Simulation summary

W4MoS7Se3 in Cm, sheet, 2 layers / rVV10 (remark: doubtful) / valence band maximum below the vacuum level: 5.51 eV
Ba2Nb2O7 in #4 / RS-DDH / computed widest band gap in the vicinity of the Fermi level: 4.811 eV / computed energy of the lowest unoccupied state relative to the highest occupied state: 4.811 eV
SrCa5Mg4(110) slab in #123, 11.1 Å thin film / HSE / density of states N(E) averaged over approximately E_F ± 0.2 eV: 0.844 states/eV per atom
HfCrFeAl in #216 / GGA-PBEsol / net spin moment: 0.75 μB/atom
BaMo3Te3 in #176 / HSE / computed electronic band gap: 0.00 eV
NaAgGa2Te4 in I-4 / HSE / hole eff. mass (directional harmonic avg.): 0.319 m_0
Fe3Co2Ni(110) slab in #99, 3.5 Å thin film / r²SCAN (remark: doubtful: it includes the strain energy of another functional's geometry) / surface formation energy: 2.30 J m-2
TiMn2S6 in #12, freestanding sheet, 1-layer slab / TM / net spin moment: 0.66 μB/atom
IrZnIn2 in P63/mmc / HSE / density of states N(E) averaged over approximately E_F ± 0.4 eV: 0.178 states/eV per atom
Tl2CdGeS4(100) slab in #121, 3.8 Å thin film / GGA-PBEsol / E_vac − E_CBM: 4.59 eV
YNiAl4Ge2(11-20) slab in #166, 10.2 Å thin film / LDA / E_vac − E_F: 4.22 eV
FeCoSi(10-10) slab in #189, 10.1 Å thin film / r²SCAN (remark: doubtful) / E_vac − E_F: 4.50 eV